Computed values

Task: estimate the RPBE result for Mn diffusion along the Σ13 (510)[001] symmetric tilt grain boundary in fcc Cu (remark: the same calculation in r2SCAN missed its lab check).
Answer: Mn–V pair migration energy along [001] (Cu sites) 1.00 eV, Mn–V pair migration energy along [1-50] (Cu sites) 1.41 eV, Mn interstitial(cy) migration barrier along [001] 0.65 eV and Mn interstitial(cy) migration barrier along [1-50] 1.69 eV